Simulation summary

| compound | method | remark | log₁₀(doping limit/cm⁻³) |
|---|---|---|---|
| SnS, doped with 10^18.4 cm⁻³ Na, grown at 375 °C with anion share 1 | VASP (PBEsol) | in holes, at the solubility limit | 20.26 |
| ZnTe grown at 700 °C (anion share 0.3) with P at a doping level of 10^17 cm⁻³ | VASP (PBEsol) | in holes, at the solubility limit | 19.87 |
| B-doped Si (10^17.1 cm⁻³) grown at 1200 °C | VASP (PBEsol with hybrid band edges) | in holes, at the solubility limit | 19.95 |
| 500 °C-annealed MoS2 with a WS2 content of 10% and tantalum doping of 10^20.6 cm⁻³ (growth conditions: 800 °C, anion share 1, 10^−2 bar hydrogen) | VASP (PBEsol with hybrid band edges) | hydrogen from H2 or its compound with the anion, whichever gives it the lower chemical potential; in holes, at the solubility limit | 19.13 |
| lithium-doped MgTe containing 48 mol% ZnTe, with a dopant concentration of 10^17.3 cm⁻³, grown at 500 °C and anion share 1 | VASP (PBEsol with hybrid band edges) | in holes, at the solubility limit | 14.14 |
| Ga-doped Ge (10^19.35 cm⁻³) grown at 800 °C | VASP (PBEsol with hybrid band edges) | in holes, at the solubility limit | 20.58 |
| BP grown at 900 °C (anion share 0.6) with Be at a doping level of 10^20.4 cm⁻³ | VASP (PBEsol) | in holes, at the solubility limit | 18.78 |
| GaAs, doped with 10^16.4 cm⁻³ Zn, grown at 675 °C with anion share 0.38 and 10^−1 bar of hydrogen, annealed at 400 °C | Our DFT code (r²SCAN) | in holes, at the solubility limit | 20.35 |
| GaSb with 40% AlSb, doped with 10^20.35 cm⁻³ Zn, grown at 695 °C with anion share 0.75 and 10^−4 bar of hydrogen, annealed at 350 °C | Our DFT code (r²SCAN) | in holes, at the solubility limit | 20.73 |
| CuGaO2 (dopant: Mg, doping density: 10^20.1/cm³, growth: 1100 °C at anion share 0.8 and Cu share 1) | Our DFT code (r²SCAN) | in holes, at the solubility limit | 21.50 |
| SnS grown at 400 °C (anion share 1) with Tl at a doping level of 10^18.53 cm⁻³ | HSE (33% exact exchange) defect energies in mass action | in holes, at the solubility limit | 19.38 |
| B-doped Si (10^20.63 cm⁻³) grown at 900 °C | Our DFT code (r²SCAN) | in holes, at the solubility limit | 19.62 |
| WS2 grown at 700 °C (anion share 0.7) with Nb at a doping level of 10^19.5 cm⁻³ | VASP (PBEsol) | in holes, at the solubility limit | 20.61 |
| arsenic-doped CdTe containing 25 mol% ZnTe, with a dopant concentration of 10^17.4 cm⁻³, grown at 420 °C and anion share 0.2 | Our DFT code (r²SCAN) | in holes, at the solubility limit | 19.02 |
| 4H-SiC, doped with 10^20.5 cm⁻³ Al and 10^19.8 cm⁻³ Ge, grown at 2200 °C with anion share 1 | HSE06 defect energies in mass action | in holes, at the solubility limit | 19.38 |
| GaSb, doped with 10^18.85 cm⁻³ Be, grown at 700 °C with anion share 0.54 | VASP (PBEsol) | in holes, at the solubility limit | 20.41 |